r2SCAN+U+rVV10 predicts that MnCd₂Tl₃Cl₉ (#164) has an E_form of -1.33 eV atom⁻¹.
r2SCAN+rVV10 predicts that OsBaO₄Br (#12) has an E_form of -1.66 eV atom⁻¹.
r2SCAN meta-GGA predicts that MnCrAs₂ (#51) has an E_form of -0.42 eV atom⁻¹.
r2SCAN+rVV10 predicts that PuCdRbS₃ (#11) has an E_form of -1.50 eV atom⁻¹.
r2SCAN+rVV10 predicts that BiSAt (#11) has an E_form of -0.39 eV atom⁻¹.
r2SCAN+rVV10 gives CrCsP₂O₂Se₅ (#1) an E_form of -0.92 eV atom⁻¹.
r2SCAN+rVV10 gives C₄H₆Cl₄Cu₄N₄ (#14) an E_form of -0.22 eV atom⁻¹.
r2SCAN meta-GGA predicts that SnCuAg₂S₄ (#82) has an E_form of -0.31 eV atom⁻¹.
r2SCAN+U gives MoInMgO₄ (#74) an E_form of -2.23 eV atom⁻¹.
r2SCAN meta-GGA gives Ti3Co4Al (P4/mmm) an E_form of -0.49 eV atom⁻¹.
r2SCAN+U predicts that Mn₃OF₅ (#12) has an E_form of -2.73 eV atom⁻¹.
r2SCAN+rVV10 gives C₁₂H₈N₄S₄Zn (#15) an E_form of 0.02 eV atom⁻¹.
r2SCAN meta-GGA gives ScZn2Ga (Cmcm) an E_form of -0.41 eV atom⁻¹.
r2SCAN meta-GGA predicts that Mg2CuGa2 (C2/m) has an E_form of -0.17 eV atom⁻¹.
r2SCAN meta-GGA predicts that Al₂Ga₂Mg₃ (#71) has an E_form of -0.06 eV atom⁻¹.
r2SCAN meta-GGA gives Mo6Cr7 (R-3m) an E_form of 0.27 eV atom⁻¹.
r2SCAN meta-GGA predicts that Ni₂CoV (#38) has an E_form of -0.15 eV atom⁻¹.
r2SCAN meta-GGA gives Pb₂Mg₃Ra (#12) an E_form of -0.38 eV atom⁻¹.
r2SCAN meta-GGA predicts that InPtGe (#12) has an E_form of -0.43 eV atom⁻¹.
r2SCAN meta-GGA predicts that Y3NiSn5 (P-62m) has an E_form of -0.56 eV atom⁻¹.
r2SCAN meta-GGA gives Rh₄Mg₄La₃ (#71) an E_form of -0.56 eV atom⁻¹.
r2SCAN meta-GGA gives TaHoCa₂O₆ (#14) an E_form of -3.49 eV atom⁻¹.
r2SCAN meta-GGA gives NiZr₂Sc (#63) an E_form of -0.22 eV atom⁻¹.
r2SCAN meta-GGA gives ZrHfCTe (#164) an E_form of -0.99 eV atom⁻¹.